Calculated properties

Compound	Symmetry	System	Method	Remark	Result	experimental value
cubic Ge(SO3)(SeO3)	P2_13	(210) face	r2SCAN+rVV10	-	surface energy σ 0.96 J/m^2	-
(10-2) triclinic CdAl12Sn5O24 surface	P1	-	r2SCAN meta-GGA	-	surface energy σ 0.98 J/m^2	-
monoclinic CrTc9As19Te	Pm	-	r2SCAN+rVV10	-	site magnetic moment (max.) 2.21 μ_B; Js 0.13 T; absolute value of the spin polarization at EF 57 %; FM stabilisation energy against the most favourable competing order -16 meV per magnetic atom	-
orthorhombic Rb2GdScO4	Pbcm	-	r2SCAN meta-GGA	-	shear modulus 52 GPa; Young's modulus E 131 GPa	-
Ta2OsB2	Pmmn	-	DFT (PBEsol)	-	volume per atom 11.7 A^3/atom	-
trigonal TaWB	P3m1	-	r2SCAN meta-GGA	-	formation energy -0.34 eV per atom	-
(010) orthorhombic InNHBr surface	Pmn2_1	-	r2SCAN+rVV10	-	semilocal ionization energy 6.77 eV; electron affinity Eea calculated with a semilocal XC functional 4.79 eV	-
trigonal CaMg3Pt2Ga2	P3m1	-	r2SCAN meta-GGA	-	volume per atom 19.6 A^3/atom	-
Cu15Mg8GaSi8Se24S8	P1	(001) surface	r2SCAN meta-GGA	-	surface energy σ 0.38 J/m^2	-
(100) cubic Sr3BSbN2 surface	Pm-3m	-	r2SCAN+rVV10	may be polar	surface energy σ 1.07 J/m^2	-
PbB4O7	Pmn21	-	r2SCAN meta-GGA	-	crystallographic density Dx 5.85 g/cm³; E_hull (compound itself excluded from the hull) -50 meV per atom; cohesive energy Ec 6.38 eV per atom	density = 5.85 g/cm³
trigonal TlBaMg2VO4(PO4)2	P-3	-	r2SCAN+rVV10	-	formation energy -2.55 eV per atom	-